When BiCrUO6 (P-31c) is calculated with r²SCAN+U, the electron density of states mass is 17 m_e, the effective density of conduction states at 300 K is 1.8e+21 per cm³, the distance to the next conduction band of its spin is 0.03 eV, the hole mass is 15 m_e, the hole density of states mass is 22 m_e and the effective density of valence states at 300 K is 2.5e+21 per cm³.
We ran r²SCAN on MgNbIrZn (F-43m) and found that its electron density of states mass is 1.0 m_e, its effective density of conduction states at 300 K is 2.5e+19 per cm³, its distance to the next conduction band is 0.17 eV, its hole mass is 0.76 m_e, its hole density of states mass is 3.1 m_e and its effective density of valence states at 300 K is 1.4e+20 per cm³.
When Ba2LuPaO6 (Fm-3m) is calculated with r²SCAN, the electron density of states mass is 43 m_e, the effective density of conduction states at 300 K is 7.1e+21 per cm³, the distance to the next conduction band is 0.56 eV, the hole mass is 1.1 m_e, the hole density of states mass is 8.2 m_e and the effective density of valence states at 300 K is 5.9e+20 per cm³.
When SrCaZnSb2 (Cmc21) is calculated with r²SCAN+rVV10, the electron density of states mass is 0.42 m_e, the effective density of conduction states at 300 K is 6.9e+18 per cm³, the distance to the next conduction band is 1.23 eV, the hole mass is 0.33 m_e, the hole density of states mass is 0.55 m_e and the effective density of valence states at 300 K is 1e+19 per cm³.
We ran r²SCAN on Sr2AmTaO6 (P2_1/c) and found that its electron density of states mass is 2.9 m_e, its effective density of conduction states at 300 K is 1.2e+20 per cm³, its distance to the next conduction band of its spin is 0.00 eV, its distance to the conduction bottom of the other spin is 1.59 eV, its hole mass is 6.0 m_e and its hole density of states mass is 3.8 m_e.
We ran r²SCAN+U+rVV10 on RbCo2ScCl8 (C2/m) and found that its electron density of states mass is 13 m_e, its effective density of conduction states at 300 K is 1.1e+21 per cm³, its distance to the next conduction band of its spin is 0.05 eV, its hole mass is 12 m_e, its hole density of states mass is 13 m_e and its effective density of valence states at 300 K is 1.2e+21 per cm³.
We ran r²SCAN+U+rVV10 on Cs2MnCl2F2 (I4/mmm) and found that its electron density of states mass is 0.48 m_e, its effective density of conduction states at 300 K is 8.3e+18 per cm³, its distance to the next conduction band of its spin is 0.20 eV, its hole mass is 27 m_e, its hole density of states mass is 14 m_e and its effective density of valence states at 300 K is 1.3e+21 per cm³.
We ran r²SCAN on Sc2ZrF11 (Ibam) and found that its electron density of states mass is 19 m_e, its effective density of conduction states at 300 K is 2.1e+21 per cm³, its distance to the next conduction band of its spin is 0.00 eV, its distance to the conduction bottom of the other spin is 4.75 eV, its hole mass is 4.3 m_e and its hole density of states mass is 2.7 m_e.